trigonal tungsten semicarbide (space group P3̄1m), Cu dissolved, Δμ_i ≤ 0 and vacancy E_f ≥ 0 as the only bounds on the rich limits, no limits from other compounds; RPBE on r2SCAN geometries (remark: the same calculation in r2SCAN missed its lab check); equilibrium E_a for W-vacancy-assisted diffusion from the ground-state site, W-rich 4.03 eV; activation energy for W-vacancy-mediated diffusion at equilibrium under C-rich conditions, referenced to the most stable site 3.97 eV
hexagonal tungsten carbide (space group P6̄m2), Mg dissolved, Δμ_i ≤ 0 and vacancy E_f ≥ 0 as the only bounds on the rich limits, no limits from other compounds; r2SCAN (remark: this method missed its lab check; may not be converged with the cell's size; this route is in doubt); equilibrium E_a for W-vacancy-assisted diffusion from the ground-state site, W-rich 9.30 eV; activation energy for W-vacancy-mediated diffusion at equilibrium under C-rich conditions, referenced to the most stable site 8.84 eV
tetragonal tungsten disilicide (space group I4/mmm), Pt dissolved, Δμ_i ≤ 0 and vacancy E_f ≥ 0 as the only bounds on the rich limits, no limits from other compounds; PBEsol on r2SCAN geometries (remark: the same calculation in r2SCAN missed its lab check; may not be converged with the cell's size; this route is in doubt); equilibrium E_a for W-vacancy-assisted diffusion from the ground-state site, W-rich 9.98 eV; activation energy for Si-vacancy-mediated diffusion at equilibrium under W-rich conditions, referenced to the most stable site 2.30 eV; activation energy for W-vacancy-mediated diffusion at equilibrium under Si-rich conditions, referenced to the most stable site 8.02 eV; equilibrium E_a for Si-vacancy-assisted diffusion from the ground-state site, Si-rich 4.36 eV